Calculated properties

We ran G0W0@ωB97X-D3(BJ)//ωB97X-D3(BJ) on gaseous SnO(OH)2 (name: dihydroxooxotin) (remark: not checked against measurements) and found that its ionization energy of occupied level 8, counted from the highest, degenerate levels grouped is 18.5 eV, its ionization energy of occupied level 9, counted from the highest, degenerate levels grouped is 27.1 eV and its ionization energy of occupied level 10, counted from the highest, degenerate levels grouped is 31.4 eV.
When gaseous AlBr3(C2H4) (name: tribromo(ethylene)aluminium) is calculated with G0W0@ωB97X-D3(BJ)//ωB97X-D3(BJ) (remark: not checked against measurements), the ionization energy of occupied level 8, counted from the highest, degenerate levels grouped is 14.9 eV, the ionization energy of occupied level 9, counted from the highest, degenerate levels grouped is 16.4 eV, the ionization energy of occupied level 10, counted from the highest, degenerate levels grouped is 17.9 eV, the ionization energy of occupied level 11, counted from the highest, degenerate levels grouped is 21.1 eV, the ionization energy of occupied level 12, counted from the highest, degenerate levels grouped is 23.8 eV and the ionization energy of occupied level 13, counted from the highest, degenerate levels grouped is 26.3 eV.
When gaseous AlMe3(PMe3) (name: trimethyl(trimethylphosphine)aluminium) is calculated with G0W0@ωB97X-D3(BJ)//ωB97X-D3(BJ) (remark: not checked against measurements), the ionization energy of occupied level 8, counted from the highest, degenerate levels grouped is 14.4 eV, the ionization energy of occupied level 9, counted from the highest, degenerate levels grouped is 14.9 eV, the ionization energy of occupied level 10, counted from the highest, degenerate levels grouped is 15.6 eV, the ionization energy of occupied level 11, counted from the highest, degenerate levels grouped is 16.0 eV, the ionization energy of occupied level 12, counted from the highest, degenerate levels grouped is 18.5 eV and the ionization energy of occupied level 13, counted from the highest, degenerate levels grouped is 20.9 eV.
We ran G0W0@ωB97X-D3(BJ)//ωB97X-D3(BJ) on gaseous Ga(O2CH)3 (name: tris(formato)gallium) (remark: not checked against measurements) and found that its ionization energy of occupied level 8, counted from the highest, degenerate levels grouped is 16.6 eV, its ionization energy of occupied level 9, counted from the highest, degenerate levels grouped is 17.4 eV, its ionization energy of occupied level 10, counted from the highest, degenerate levels grouped is 17.7 eV, its ionization energy of occupied level 11, counted from the highest, degenerate levels grouped is 20.9 eV, its ionization energy of occupied level 12, counted from the highest, degenerate levels grouped is 21.6 eV and its ionization energy of occupied level 13, counted from the highest, degenerate levels grouped is 27.3 eV.
We ran G0W0@ωB97X-D3(BJ)//ωB97X-D3(BJ) on gaseous InCl2(NEtMe) (name: dichloro(ethylmethylamido)indium) (remark: not checked against measurements) and found that its ionization energy of occupied level 8, counted from the highest, degenerate levels grouped is 13.0 eV, its ionization energy of occupied level 9, counted from the highest, degenerate levels grouped is 13.1 eV, its ionization energy of occupied level 10, counted from the highest, degenerate levels grouped is 13.9 eV, its ionization energy of occupied level 11, counted from the highest, degenerate levels grouped is 14.3 eV, its ionization energy of occupied level 12, counted from the highest, degenerate levels grouped is 14.9 eV and its ionization energy of occupied level 13, counted from the highest, degenerate levels grouped is 15.9 eV.
When gaseous SnH2(OMe)2 (name: dihydridodimethoxotin) is calculated with G0W0@ωB97X-D3(BJ)//ωB97X-D3(BJ) (remark: not checked against measurements), the ionization energy of occupied level 8, counted from the highest, degenerate levels grouped is 15.6 eV, the ionization energy of occupied level 9, counted from the highest, degenerate levels grouped is 15.6 eV, the ionization energy of occupied level 10, counted from the highest, degenerate levels grouped is 17.7 eV, the ionization energy of occupied level 11, counted from the highest, degenerate levels grouped is 22.0 eV and the ionization energy of occupied level 12, counted from the highest, degenerate levels grouped is 30.1 eV.
When gaseous GaMe2(dmae) (name: (2-dimethylaminoethoxo)dimethylgallium) is calculated with G0W0@ωB97X-D3(BJ)//ωB97X-D3(BJ) (remark: not checked against measurements), the ionization energy of occupied level 8, counted from the highest, degenerate levels grouped is 13.4 eV, the ionization energy of occupied level 9, counted from the highest, degenerate levels grouped is 14.1 eV, the ionization energy of occupied level 10, counted from the highest, degenerate levels grouped is 14.4 eV, the ionization energy of occupied level 11, counted from the highest, degenerate levels grouped is 14.8 eV, the ionization energy of occupied level 12, counted from the highest, degenerate levels grouped is 15.4 eV and the ionization energy of occupied level 13, counted from the highest, degenerate levels grouped is 16.5 eV.
We ran G0W0@ωB97X-D3(BJ)//ωB97X-D3(BJ) on gaseous SnF3Cl (name: chlorotrifluorotin) (remark: not checked against measurements) and found that its ionization energy of occupied level 8, counted from the highest, degenerate levels grouped is 36.7 eV.
We ran G0W0@ωB97X-D3(BJ)//ωB97X-D3(BJ) on gaseous SiClI3 (name: chlorotriiodosilane) (remark: not checked against measurements) and found that its ionization energy of occupied level 8, counted from the highest, degenerate levels grouped is 21.5 eV, its ionization energy of occupied level 9, counted from the highest, degenerate levels grouped is 22.5 eV and its ionization energy of occupied level 10, counted from the highest, degenerate levels grouped is 26.0 eV.
We ran G0W0@ωB97X-D3(BJ)//ωB97X-D3(BJ) on gaseous SnMe(OMe)3 (name: trimethoxo(methyl)tin) (remark: not checked against measurements) and found that its ionization energy of occupied level 8, counted from the highest, degenerate levels grouped is 15.8 eV, its ionization energy of occupied level 9, counted from the highest, degenerate levels grouped is 17.3 eV, its ionization energy of occupied level 10, counted from the highest, degenerate levels grouped is 21.9 eV, its ionization energy of occupied level 11, counted from the highest, degenerate levels grouped is 23.1 eV and its ionization energy of occupied level 12, counted from the highest, degenerate levels grouped is 30.1 eV.
When gaseous GaMe(NH2)2 (name: diamido(methyl)gallium) is calculated with G0W0@ωB97X-D3(BJ)//ωB97X-D3(BJ) (remark: not checked against measurements), the ionization energy of occupied level 8, counted from the highest, degenerate levels grouped is 22.1 eV, the ionization energy of occupied level 9, counted from the highest, degenerate levels grouped is 24.9 eV, the ionization energy of occupied level 10, counted from the highest, degenerate levels grouped is 25.5 eV, the ionization energy of occupied level 11, counted from the highest, degenerate levels grouped is 26.4 eV and the ionization energy of occupied level 12, counted from the highest, degenerate levels grouped is 26.4 eV.
When gaseous Te(SiH3)2 (name: bis(silyl)tellurium) is calculated with G0W0@ωB97X-D3(BJ)//ωB97X-D3(BJ) (remark: not checked against measurements), the ionization energy of occupied level 8, counted from the highest, degenerate levels grouped is 20.1 eV.